KAuS [Cmcm, No. 63]; r²SCAN+rVV10; V<sub>zz</sub>(Au) -54.1 ×10²¹ V/m²; electric field gradient asymmetry η at the gold nucleus 0.06
Ba<sub>4</sub>CdRu<sub>3</sub>O<sub>12</sub> [C2/m, No. 12]; r²SCAN + spin-orbit coupling; magnetocrystalline anisotropy constant 0.047 MJ/m³; MAE 0.029 meV per magnetic atom
BaCaVF<sub>6</sub> [P-31c, No. 163]; r²SCAN + spin-orbit coupling; magnetocrystalline anisotropy constant 0.0043 MJ/m³; MAE 0.0042 meV per magnetic atom
Bi2RuO5 [P21/c]; DFT (r2SCAN); modulus of the Ru atomic spin moment with SO coupling 1.03 Bohr magnetons
α-strontium aluminate, point defect Ti<sub>Al</sub>, Wyckoff 2a (0.27, 0.65, 0.2), at the chemical potential limit that most favors the defect; r²SCAN with HSE06 band edges; formation energy at the VBM for charge state 0 1.44 eV
Rb<sub>3</sub>Cu<sub>2</sub>HgF<sub>9</sub> [C2, No. 5]; r²SCAN+U; V<sub>zz</sub>(Hg) -4.85 ×10²¹ V/m²; electric field gradient asymmetry η at the mercury nucleus 0.99
LaMnCo<sub>2</sub> [Pmmn, No. 59]; r²SCAN + spin-orbit coupling; orbital moment of La for a-axis magnetisation -0.027 Bohr magnetons; orbital moment of Mn for a-axis magnetisation 0.000 Bohr magnetons; orbital moment of La for c-axis magnetisation -0.012 Bohr magnetons; orbital moment of Mn for c-axis magnetisation 0.026 Bohr magnetons
HfNbV<sub>4</sub> [F-43m, No. 216]; DFT (r2SCAN); elastic anisotropy (universal index) 0.06
rhombohedral LaAlO<sub>3</sub>(01-12) on SrCO<sub>3</sub>(101); r²SCAN+rVV10; W<sub>sep</sub> 1.07 J/m2; interface dipole potential -0.67 eV
SiN<sub>1.333</sub> glass, point defect Br<sub>N</sub>; hybrid DFT (HSE06) (remark: this method failed its lab check in oxides; a learned potential made the glass); σ of ε(0/-1) − E<sub>VBM</sub> over sites 0.50 eV
YAlO3 [Pmc21]; DFT (r2SCAN) (remark: signs depend on the cell's orientation); Pockels coefficient r<sub>42</sub> 0.32 pm/V
Fe<sub>4</sub>Co<sub>4</sub>Ni<sub>5</sub> [I4/m, No. 87]; r²SCAN + spin-orbit coupling; magnetocrystalline anisotropy constant 0.15 MJ/m³; MAE 0.010 meV per magnetic atom; magnetocrystalline anisotropy field μ₀H_A 0.20 T; magnetic hardness parameter κ 0.24; theoretical (BH)_max 265 kJ/m³
BiInO3 [Pna21], Bi on In's site, in the growth that favours it most; r²SCAN with HSE06 band edges (remark: further charges may be stable); E<sub>form</sub> (E<sub>F</sub> at midgap) 0.64 eV
La<sub>4</sub>SiO<sub>8</sub> [Pnma, No. 62], free holes; r²SCAN + spin-orbit coupling; largest ratio of power factor to scattering time at 300 K 12 ×10¹⁰ W/(m K² s); largest ratio of power factor to scattering time at 600 K 17 ×10¹⁰ W/(m K² s); largest ratio of power factor to scattering time at 900 K 17 ×10¹⁰ W/(m K² s)
LaMgIrIn<sub>3</sub> [Pmma, No. 51]; DFT (r2SCAN); V<sub>zz</sub>(La) -7.78 ×10²¹ V/m²
Sc<sub>2</sub>WO<sub>6</sub> [P4<sub>2</sub>/mnm, No. 136], point defect N<sub>O</sub>, Wyckoff 8j, x = 0.31, y = 0.31, z = 0.35; hybrid DFT (HSE06); acceptor ionization energy (0/-) 1.21 eV; (0/-) CTL below the CBM 2.72 eV
MnCo<sub>3</sub>Ga<sub>4</sub> [P4/mmm, No. 123]; r²SCAN + spin-orbit coupling; orbital moment of Mn for c-axis magnetisation 0.023 Bohr magnetons; orbital moment of Mn for a-axis magnetisation 0.011 Bohr magnetons
In<sub>7</sub>Ga<sub>4</sub> [P-6m2, No. 187]; DFT (r2SCAN); convex hull distance ΔE<sub>hull</sub> 76 meV/atom
RbCuPu2Se4 [Cmcm]; r²SCAN+rVV10 shifted to the HSE06 gap; direct absorption edge (α = 10 μm⁻¹) 2.02 eV
yttrium oxycyanamide [P6<sub>3</sub>/mmc, No. 194]; DFT (r2SCAN); hole Fröhlich coupling constant 4.84; binding energy of the hole polaron 342 meV
FrIrF<sub>6</sub> [C2/m, No. 12], Ir-193 Mossbauer data; DFT (r2SCAN); Ir Mössbauer ΔE<sub>Q</sub> 7.03 mm/s; V<sub>zz</sub>(Ir) 45.5 ×10²¹ V/m²; electric field gradient asymmetry η at the iridium nucleus 0.08
indium-selenium glass (12 at.% In and 88 at.% Se); r²SCAN+rVV10; E<sub>form</sub> -0.094 eV atom⁻¹
BaCuSF [P4/nmm]; r²SCAN + spin-orbit coupling; Seebeck coefficient at zero doping and T = 900 K -580 uV/K
BaIrBi<sub>2</sub> [Cmcm, No. 63], Ir-193 Mossbauer data; r²SCAN+rVV10; Ir Mössbauer ΔE<sub>Q</sub> -0.50 mm/s; V<sub>zz</sub>(Ir) -2.89 ×10²¹ V/m²; electric field gradient asymmetry η at the iridium nucleus 0.83
In2AlSb3 [I-4m2], Sb on Al's site; hybrid DFT (HSE06); (2+/+) CTL above the VBM 0.25 eV; (2+/+) CTL below the CBM 0.69 eV; (+/0) CTL above the VBM 0.62 eV; donor ionization energy (+/0) 0.32 eV
Sr7Sn(BO3)6 [R-3]; DFT (r2SCAN); hole Fröhlich coupling constant 15.5
Li<sub>3</sub>Hg<sub>2</sub>SbO<sub>6</sub> [C2/m, No. 12]; DFT (r2SCAN); V<sub>zz</sub>(Hg) -12.1 ×10²¹ V/m²; electric field gradient asymmetry η at the mercury nucleus 0.92; abs(C<sub>Q</sub>) for Hg 113 MHz; highest nuclear quadrupole resonance frequency of mercury 63.8 MHz
Al<sub>3</sub>Sc(111) on TiO<sub>2</sub>(110) (rutile type); r²SCAN+rVV10 (remark: this method failed its lab check); W<sub>sep</sub> 1.62 J/m2; adhesion energy W<sub>ad</sub> (capped at twice the metal's surface energy) 1.62 J/m2; contact angle 86 deg
antipolar orthorhombic zirconia, point defect Sc<sub>Zr</sub>, growth conditions giving the lowest defect formation energy; r²SCAN with HSE06 band edges; E<sub>form</sub> (E<sub>F</sub> at midgap) -0.03 eV
Sr<sub>3</sub>Ir<sub>4</sub>In<sub>4</sub> [I-43m, No. 217], Ir-193 Mossbauer data; DFT (r2SCAN); Ir Mössbauer ΔE<sub>Q</sub> -2.21 mm/s; V<sub>zz</sub>(Ir) -14.3 ×10²¹ V/m²; electric field gradient asymmetry η at the iridium nucleus 0.00
FeGa<sub>3</sub>(001) on SiB<sub>3</sub>(100); r²SCAN+rVV10; W<sub>sep</sub> 2.83 J/m2; shortest interatomic distance across the interface 2.02 Å; interface dipole potential -0.60 eV
gamma-Ba<sub>4</sub>Ta<sub>2</sub>O<sub>9</sub> [P6<sub>3</sub>/m, No. 176], point defect W<sub>Ta</sub>; r²SCAN with HSE06 band edges (remark: further charges may be stable); ZPL position for hole capture by a center of charge 0 4.19 eV; structural relaxation energy after a defect of charge 0 captures a hole 1.05 eV; mean energy of the phonons coupled to hole capture by a centre of charge 0 69 meV; lower bound on the Huang–Rhys factor S for hole capture in charge state 0 15.3; classical activation energy for non-radiative capture of a hole by the defect with charge 0 2.35 eV; E<sub>em</sub> (radiative h⁺ capture, initial charge 0) 3.14 eV